compound	space group	case	measured	method	remark	result
(310)-oriented antiperovskite Sc3PbB surface	-	-	-	r²SCAN+rVV10	-	γ_surf 1.84 J/m2
Ca2Pb (dicalcium plumbide)	Pnma, no. 62	(101) facet	-	rev-vdW-DF2	perhaps lowered by a distortion	γ_surf 0.75 J/m2
(110)-oriented PbCuAsS3 surface	Pmn21, no. 31	-	-	r²SCAN+rVV10	-	semilocal electron affinity χ = E_vac − E_C 4.09 eV; ionization potential (semilocal DFT) 5.12 eV
LaRu2Al2B (lanthanum ruthenium aluminum boride)	P4/mmm, no. 123	(001) facet	-	r2SCAN meta-GGA	-	γ_surf 1.44 J/m2
intermetallic TiCoCuSn	F-43m, no. 216	-	-	r2SCAN meta-GGA	-	mass density 8.41 g/cm^3; E_hull (compound itself excluded from the hull) 85 meV/atom; cohesive energy 4.34 eV atom⁻¹; N(E_F) 0.00 per eV per atom
CsRu4As3 (cesium ruthenium arsenide)	P4/mmm, no. 123	-	-	r²SCAN+rVV10	-	volume 20.7 Å³/atom
Rb2ScInO4	P-3m1	-	-	r2SCAN meta-GGA	-	mass density 5.44 g/cm^3; E_hull (compound itself excluded from the hull) 4 meV/atom; cohesive energy 4.74 eV atom⁻¹
oxygen-bridged dimer F-Si(CH2)-O-Si-CH3 strained by +1%	-	-	-	GGA-PBE	-	destabilization energy from strain and crowding 1.07 eV per dimer
C14 Laves phase KNa2	-	-	formation enthalpy = -3.01 kJ/mol (C14)	r2SCAN meta-GGA	-	ΔE_f 0.00 eV atom⁻¹
FeNiSi	Pnma	-	-	r2SCAN meta-GGA	-	calculated energy band gap 0.00 eV
β-PbO	Pbcm	(100) surface	-	r²SCAN+rVV10	-	semilocal electron affinity χ = E_vac − E_C 2.48 eV; ionization potential (semilocal DFT) 4.88 eV
WSe2 containing 10^20.6 Nb atoms/cm³, grown at 1100 °C and anion richness 0.5 (0 = anion-poor, 1 = anion-rich)	-	-	-	VASP (PBEsol with hybrid band edges)	an upper limit	base-10 logarithm of the compensating charge per cubic centimeter 12
CsIr2Sb2	I4/mmm	(001) surface	-	r²SCAN+rVV10	-	γ_surf 0.42 J/m2
LiCaBi	Pnma	-	-	r2SCAN meta-GGA	-	volume 26.0 Å³/atom
K2H7F9	P1	-	-	r²SCAN+rVV10	-	total magnetic moment per atom 0.00 μB per atom
intermetallic CsThAu4	P6/mmm, no. 191	-	-	r2SCAN meta-GGA	-	volume 28.7 Å³/atom
(110)-oriented chalcopyrite zinc silicon diarsenide surface	I-42d, no. 122	-	-	r²SCAN+rVV10	-	ionization potential (semilocal DFT) 5.21 eV; semilocal electron affinity χ = E_vac − E_C 3.85 eV
PtSi51 (platinum silicide)	P1, no. 1	(100) facet	-	r2SCAN meta-GGA	-	γ_surf 1.56 J/m2
CsRb3Zn2O4 (cesium rubidium zinc oxide)	Cm, no. 8	O self-interstitial (O_i)	-	r2SCAN meta-GGA	-	binding energy for single-O insertion 0.48 eV; relaxation volume of one O interstitial 11.0 Å^3; Δμ_tot of the cell upon incorporation of a single O atom 0.00 μB
intermetallic PdPbBi2	P4/nmm, no. 129	-	-	r2SCAN meta-GGA	-	volume 26.9 Å³/atom
Si: silicon with 2 Sb added and 1 Si removed, in charge state +1, structure 3c2259	-	-	-	our DFT code (PBEsol)	-	E − E_initial 0.16 eV
H|Si2Ge2Si2|CH3 with 16.5×10¹² holes per cm²	-	-	-	VASP (PBE, rigid bands)	-	Stark shift ΔE_g -87 meV
HfNi2Ge2	I4/mmm	-	-	r2SCAN meta-GGA	-	total magnetic moment per atom 0.00 μB per atom
AgCuZnCl4 (silver copper zinc chloride)	Pc, no. 7	(010) facet	-	the study of adsorption in HSE06+D4 (starting from r²SCAN's structures)	-	CO adsorption energy (HSE06+D4) -0.79 eV
Gd3AlN (gadolinium aluminum nitride)	Pm-3m, no. 221	(100) facet	-	RPBE	-	dissociative adsorption barrier of gas-phase H2 (RPBE) 0.28 eV; final-state energy E_FS for H2 dissociation (adjacent fragments, RPBE) -0.73 eV; H2 dissociation TS energy (RPBE) 0.28 eV
intermetallic LaRh	Cmcm, no. 63	-	-	GGA-PBEsol	-	calculated energy band gap 0.00 eV
ZnTe grown in a hydrogen ambient (10^−1 bar, 1000 °C, anion share 0.23) with As at a doping level of 10^20.2 cm⁻³ and given a post-growth anneal at 500 °C	-	-	-	VASP (PBEsol with hybrid band edges)	-	log10 of the p-type carrier density in 1/cm³ 20.02; log₁₀ of the solubility C_sol in cm⁻³ 19.56; supersaturation of the dopant 0.298 eV
Y2O2S (diyttrium dioxide sulfide)	P63/mmc, no. 194	-	-	r2SCAN meta-GGA	-	volume 16.5 Å³/atom
Ba2ScInO5	Ima2	-	-	r2SCAN meta-GGA	-	ΔE_f -2.86 eV atom⁻¹
Zr3Al (L12) at Al richness 1	-	-	-	PBE surface energies in the Wulff construction	-	fractional area of exposed {100} planes 28.4 %
H2N-Si(O)-Si-OCH3 dimer structure at ε = +1%	-	-	-	GGA-PBE	-	destabilization energy from strain and crowding 0.85 eV per dimer; ionisation energy I 4.03 eV
V3W3Si2 (vanadium tungsten silicide)	R32, no. 155	-	-	r2SCAN meta-GGA	-	volume 13.7 Å³/atom